Calculated properties

K2Si4O9 wadeite by HSEsol -> theoretical bandgap 6.6 eV
Sn3Sb2O8F2 (P21/c) by HSE06+D3 -> total magnetic moment per atom 0.0 Bohr magnetons per atom
BiCuSI2 (P3m1) by r2SCAN+rVV10 -> modulus of elasticity in shear 11 GPa, Young's modulus E 30 GPa
Ni5Al4Se12 (P2/m) by r2SCAN+rVV10 -> heat of formation -0.6 eV per atom
PdHg2 (P4/mmm) by r2SCAN -> total magnetic moment per atom 0.0 Bohr magnetons per atom
Ba2PbHfO6 (R-3), neutral O vacancy, O-rich by r2SCAN -> formation energy 3.1 eV
Th5Ag2Sb (I4/mcm) by r2SCAN+rVV10 -> heat of formation -0.2 eV per atom
IrCu2Zn (Cmcm) by r2SCAN -> volume per atom 13 A^3/atom
(0001)-oriented La4IrCu2Si3HCl surface (R3m) by r2SCAN -> γ_surf 0.3 J/m^2
YThFeCo3Al2 (Pmma) by r2SCAN (remark: the magnetic order is undecided) -> total magnetic moment per atom 0.9 Bohr magnetons per atom
Hf5Sn3 (P63/mcm), elements: metals by r2SCAN -> lowest antisite pair formation energy 3.06 eV
ZrTaN (P4/nmm) by r2SCAN -> volume per atom 14 A^3/atom